Calculated properties

GeTiO4 [Cmmm, no. 65], neutral oxygen vacancy (VO) (next to 1 Ge and 2 Ti), cell size N_atoms = 24
functional: hybrid DFT (HSE06)
calculated largest spacing between adjacent energy levels near the Fermi level: 2.307 eV
calculated occupied-unoccupied gap: 2.307 eV

CsRbSe [P4/nmm, no. 129], (100) slab, film thickness 5.7 Å
functional: HSE06@PBE
IP: 3.62 eV

Sn3Ge3N8 [Imm2], Sb substituting for Ge (4-fold site), 1 in 6
functional: PET-OMAD-S (machine-learned potential)
ΔE_sub: 1.25 eV

copper indium oxide (CuInO2) [P3m1, no. 156], (11-20) slab, film thickness 6.9 Å
functional: r2SCAN+SOC
work function: 4.68 eV

BaCuO3 [P63/mmc, no. 194]
functional: DFT (LDA)
magnetization M: 0.00 μB/atom

wurtzite aluminum phosphide [P63mc, no. 186], (10-10) slab, film thickness 10.0 Å
functional: PBE0@PBE
calculated VBM–CBM gap: 3.23 eV
measured: bulk AlP (F-43m): band gap = 2.45 eV (300 K, indirect)

GeHfN2O [Cm]
functional: DFT-PBEsol
remark: doubtful
directionally averaged hole effective mass (harmonic mean): 1.418 mₑ

Ge15P [Fmm2, no. 42], dopant pair: middle
functional: DFT-PBEsol
remark: doubtful
energy change ΔE on forming the pair from isolated defects: -0.033 eV

ordered Cd0.75Zn0.25Se [Cm, no. 8], (010) slab, film thickness 6.3 Å
functional: PBEsol+D3(BJ)
IP: 5.81 eV

BaSrPt2Sb6 [C2, no. 5]
functional: DFT-PBEsol
DOS near E_F (about ±0.4 eV): 0.455 states/eV per atom

In4AlAs2P2Sb [C2]
functional: GW (G₀W₀@PBE)
calculated VBM–CBM gap: 0.92 eV

BaTaO3 [Pm-3m, no. 221], barium-site lutetium (LuBa), substituted fraction x = 1/8
functional: PET-OMAD-S (machine-learned potential)
ΔE_sub: 2.80 eV

ScCu2GaO4 [P-3m1, no. 164], gallium-site mercury (HgGa), substituted fraction x = 1/4
functional: MACE-MPA-0 (machine-learned potential)
ΔE_sub: 4.33 eV

silver chromium disulfide (AgCrS2) [R3m, no. 160], (11-20) slab, film thickness 7.1 Å
functional: DFT (LDA)
work function: 5.07 eV

CuAuSn, (001) film, about 13 Å thick ({001} on the underlying tetragonal axes), with Sb for the outermost Sn
functional: PW91
remark: doubtful
DOS near E_F (about ±0.2 eV): 0.387 states/eV per atom

Sr2PdZnSi6 [Cm, no. 8], (010) slab, film thickness 4.4 Å
functional: DFT-PBE
remark: doubtful
DOS near E_F (about ±0.2 eV): 0.547 states/eV per atom

AuCu2AsSe2S2 [Cmm2]
functional: DFT-PBE
D_calc: 5.900 g/cm3
mean nearest-neighbour (NN) spacing: 2.360 Å
unit-cell edge length a: 7.902 Å
length of lattice vector b: 7.990 Å
c-axis lattice parameter: 5.537 Å
S–neighbour distance averaged over the 4 closest atoms: 2.357 Å

TaWMoP3 [Amm2], C substituting for P (next to 4 Mo and 2 W), 6.67% C
functional: DFT (r2SCAN)
DOS near E_F (about ±0.4 eV): 0.390 states/eV per atom

ordered Sc0.6Al0.4N [C2/m, no. 12]
functional: DFT-PBEsol
atomic volume: 10.1 Å^3/atom

SnSi2Ge3 [P3m1, no. 156]
functional: GFN1-xTB (tight binding)
bulk modulus K: 69 GPa

In2Al8P5SbAs4 [Cm, no. 8]
functional: DFT (r2SCAN)
directionally averaged hole effective mass (harmonic mean): 0.366 mₑ
enthalpy of mixing ΔH_mix from the Cm end members In2Al8P5Sb5 and In2Al8P5As5: 6.366 meV/atom

GeSSe [Cc, no. 9], germanium-site gallium (GaGe), 8.33% Ga-doped
functional: DFT-PBE
calculated largest spacing between adjacent energy levels near the Fermi level: 1.887 eV
calculated occupied-unoccupied gap: 0.000 eV

Al2GaB3N3P3 [P31m]
functional: PW91
calculated smallest direct gap: 1.037 eV

Cu2As [P4/nmm, no. 129], (001) slab, film thickness 17.8 Å
functional: DFT-PBE
DOS near E_F (about ±0.2 eV): 0.415 states/eV per atom

Sn3SiO8 [R-3]
functional: DFT-PBE
calculated largest spacing between adjacent energy levels near the Fermi level: 1.032 eV
calculated occupied-unoccupied gap: 1.032 eV

In8Sb3PAs4 [R3m, no. 160]
functional: PET-OMAD-S (machine-learned potential)
E_f: -0.13 eV atom⁻¹

GaSb [I-4m2], (100) surface, 16.3 Å film
functional: PBEsol+D3(BJ)
remark: doubtful
DOS near E_F (about ±0.2 eV): 0.429 states/eV per atom

D023 ZrAl3 [I4/mmm], Hg substituting for Al (site 3 of 3), 8.33% Hg
functional: DFT-PBE
DOS near E_F (about ±0.4 eV): 0.306 states/eV per atom

Ge3SSeTe [P3m1, no. 156], (11-20) slab, film thickness 5.9 Å
functional: DFT-PBEsol
mean nearest-neighbour (NN) spacing: 2.479 Å
slab thickness d between the centres of the outermost atoms: 4.124 Å
shortest interatomic distance: 2.228 Å

Ba2ZrTiO6 [Fm-3m], V substituting for Zr, 1 in 4
functional: PBE0
calculated occupied-unoccupied gap: 3.286 eV
net magnetic moment of the simulation cell (spin only): 1 Bohr magnetons
maximum local spin moment: 0.719 Bohr magnetons

beta-PbO [Pbcm], sheet, 4 layers
functional: PBE+D3(BJ)
mean nearest-neighbour (NN) spacing: 2.256 Å
thickness between the outermost atoms: 20.43 Å
mean layer spacing: 5.899 Å

diamond-cubic germanium, (111) slab, 13.3 Å slab, dangling bonds saturated with H
functional: DFT-PBEsol
IP: 4.43 eV